Task: estimate the LAK on r2SCAN geometries result for a Ga atom (neighbours O at 1.83, 1.86, 1.86 and 1.87 Å; nearest metal Ga at 3.05 Å; 4.07 Å from the defect) at an O vacancy (charge +1; the missing O was bonded to 3 Ga; nearest metals Ga at 1.7 Å, Ga at 1.9 Å, Ga at 2.4 Å, Ga at 3.3 Å and Ga at 3.6 Å) in am-Ga2O3 (remark: a learned potential made the glass; this form is never the stable one in HSE06).
Answer: s-orbital spin population in the atom's PAW sphere 0.004 electrons, p-orbital spin population in the atom's PAW sphere 0.004 electrons and d-projected spin population within the atomic PAW sphere 0.001 electrons

Task: estimate the DFT-r2SCAN result for a Ga atom (neighbours O at 1.82, 1.86, 1.86 and 1.96 Å; nearest metal In at 3.01 Å; 2.01 Å from the defect) at an O vacancy (charge +1; the missing O was bonded to 1 In, 1 Ga and 2 Zn; nearest metals In at 1.7 Å, Ga at 2.0 Å, Zn at 2.3 Å, Zn at 2.6 Å and Ga at 3.5 Å) in amorphous InGaZnO4 (cooled at 3 K/ps) (remark: a learned potential made the glass; this form is never the stable one in HSE06).
Answer: s-orbital spin population in the atom's PAW sphere -0.002 electrons, p-orbital spin population in the atom's PAW sphere -0.001 electrons and d-projected spin population within the atomic PAW sphere 0.004 electrons

Q: What does DFT-r2SCAN give for a Zn atom (neighbours O at 1.88, 1.99, 2.04 and 2.13 Å; nearest metal Zn at 2.75 Å; 5.11 Å from the defect) at an O vacancy (charge +1; the missing O was bonded to 2 Ga and 1 Zn; nearest metals Zn at 1.9 Å, Ga at 2.1 Å, Ga at 2.3 Å, Ga at 3.2 Å and Zn at 3.2 Å) in a-Ga-Zn-O (cation ratio Ga:Zn = 1:1) (remark: a learned potential made the glass; it may ionize in a larger cell; this form is never the stable one in HSE06)?
A: The s-orbital spin population in the atom's PAW sphere is 0.005 electrons, the p-orbital spin population in the atom's PAW sphere is 0.002 electrons and the d-projected spin population within the atomic PAW sphere is 0.002 electrons.

Task: estimate the HSE06 on r2SCAN geometries result for a Zn atom (neighbours O at 1.96, 1.97, 2.14, 2.14 and 2.15 Å; nearest metal Zn at 2.85 Å; 4.08 Å from the defect) at interstitial H (charge 0; as H on metal; nearest metals Zn at 1.7 Å, Zn at 1.7 Å, In at 3.0 Å, Ga at 3.3 Å and Zn at 3.7 Å) in amorphous oxide with a metal composition of In:Ga:Zn = 5:1:6 (remark: a learned potential made the glass; the structure isn't a minimum in HSE06; this form is never the stable one in HSE06).
Answer: s-orbital spin population in the atom's PAW sphere -0.003 electrons, p-orbital spin population in the atom's PAW sphere 0.000 electrons and d-projected spin population within the atomic PAW sphere 0.007 electrons

Q: What does DFT-r2SCAN give for an In atom (neighbours O at 2.10, 2.10, 2.11, 2.13 and 2.20 Å; nearest metal Ga at 2.98 Å; 5.59 Å from the defect) at an O vacancy holding one H (charge 0; as H on metal; the missing O was bonded to 1 In, 1 Ga and 1 Zn; nearest metals Ga at 1.8 Å, In at 2.1 Å, Zn at 2.5 Å, Ga at 2.9 Å and Zn at 3.1 Å) in amorphous oxide with a metal composition of In:Ga:Zn = 1:2:1 (remark: a learned potential made the glass; it may ionize in a larger cell; this form is never the stable one in HSE06)?
A: The s-orbital spin population in the atom's PAW sphere is 0.007 electrons, the p-orbital spin population in the atom's PAW sphere is 0.004 electrons and the d-projected spin population within the atomic PAW sphere is 0.001 electrons.

Task: estimate the HSE06 on r2SCAN geometries result for an In atom (neighbours O at 2.06, 2.07, 2.17, 2.27, 2.36 and 2.46 Å; nearest metal Zn at 3.17 Å; 3.31 Å from the defect) at interstitial H (charge 0; as H on metal; nearest metals Zn at 1.7 Å, Zn at 2.1 Å, Zn at 2.8 Å, Zn at 3.0 Å and Zn at 3.1 Å) in amorphous In-Zn oxide (In:Zn = 1:3) (remark: a learned potential made the glass; the structure isn't a minimum in HSE06; this form is never the stable one in HSE06).
Answer: s-orbital spin population in the atom's PAW sphere -0.001 electrons, p-orbital spin population in the atom's PAW sphere -0.001 electrons and d-projected spin population within the atomic PAW sphere 0.000 electrons

Q: What does HSE06 on r2SCAN geometries give for an O atom (neighbours Zn at 2.01 Å (which has 4 O), Zn at 2.07 Å (4 O), In at 2.10 Å (4 O), In at 2.11 Å (5 O); 3.06 Å from the defect) at an O vacancy (charge +1; the missing O was bonded to 1 In and 3 Zn; nearest metals Zn at 1.9 Å, In at 1.9 Å, Zn at 2.3 Å, Zn at 2.5 Å and Zn at 3.5 Å) in amorphous oxide with a metal composition of In:Ga:Zn = 1:1:2 (remark: a learned potential made the glass; this form is never the stable one in HSE06)?
A: The s-orbital spin population in the atom's PAW sphere is 0.007 electrons and the p-orbital spin population in the atom's PAW sphere is 0.071 electrons.

Q: What does DFT-r2SCAN give for an H atom (neighbours Ga at 1.62 Å (which has 3 O), Ga at 1.81 Å (4 O); nearest O at 2.55 and 2.64 Å; H at 2.25 Å) at an O vacancy holding two H (charge +1; as two H on metals; the missing O was bonded to 3 Ga and 1 Zn; nearest metals Ga at 1.8 Å, Ga at 2.0 Å, Ga at 2.4 Å, Zn at 2.5 Å and Ga at 3.5 Å) in amorphous oxide with a metal composition of In:Ga:Zn = 1:4:1 (remark: a learned potential made the glass; the structure isn't a minimum in HSE06; this form is never the stable one in HSE06)?
A: The s-orbital spin population in the atom's PAW sphere is 0.007 electrons.